Q: What does HSE06+D3(BJ) give for C5H5NTe3 [P-1, No. 2] (+1.2% biaxial strain in the (001) plane)?
A: The computed E_g^dir is 1.017 eV.

Q: What does PET-MAD-S 1.6 (machine-learned potential) give for SrPtCuGa2 [P4/nmm, No. 129]?
A: The average volume per atom is 19.4 A^3/atom.

Task: estimate the DFT-PBEsol result for InAlPAs [Pmm2, No. 25] (remark: without LO-TO splitting).
Answer: maximum zone-center phonon frequency (no LO-TO splitting) 399 cm⁻¹

Q: What does r²SCAN+D3(BJ) give for C12H12N2Te2 [P-1, No. 2] (+3% uniaxial strain along [001])?
A: The m_e* is 1.09 m0.